- single Cu adatom on the W(110) surface alloy with 25 at.% Zn in the outermost layer: transition-state theory on PBEsol (remark: not checked against measurements; the added element's arrangement is assumed; the prefactor is assumed, and may be tenfold off) exchange rate per path with a surface atom at 25 °C 29 s⁻¹, exchange rate per path with a surface atom at 100 °C 6900 s⁻¹, exchange rate per path with a surface atom at 250 °C 3.8e+06 s⁻¹, exchange rate per path with a surface atom at 400 °C 1.4e+08 s⁻¹
- amorphous In-Ga-O with In:Ga = 2:1, O atom (bonded to 3 In and 1 Ga; 3.21 Å from the defect) at interstitial H (charge -1; as H on metal; nearest metals In at 1.8 Å, In at 1.8 Å, Ga at 3.0 Å, Ga at 3.1 Å and In at 3.3 Å): LAK on r2SCAN geometries (remark: such values missed their lab check; a learned potential made the glass; usually not the lowest form at this charge; the sign means little, as η is near 1) ¹⁷O C_Q 2.49 MHz
- short-circuited Nb(110)/Pca2_1-ZrO₂(001)/Nb(110) heterostructure, body-centred cubic Nb strained onto a film of 8 cation planes, atomically abrupt contacts, single-domain state, zero of polarisation at cubic fluorite: RPBE on r2SCAN+rVV10 geometries (remark: the same calculation in HSE06 missed its lab check) electron barrier Φ_e at the interface with positive bound polarization charge 0.65 eV
- amorphous In-Ga-O with In:Ga = 1:1, In atom (bonded to 5 O; 3.43 Å from the defect) at an O vacancy (charge 0; the missing O was bonded to 1 In and 2 Ga; nearest metals Ga at 1.5 Å, In at 1.6 Å, Ga at 2.6 Å, Ga at 3.3 Å and In at 3.4 Å): HSE06 on r2SCAN geometries (remark: such values missed their lab check, which had only other elements; a learned potential made the glass; the sign means little, as η is near 1) ¹¹⁵In quadrupolar coupling constant C_Q -247 MHz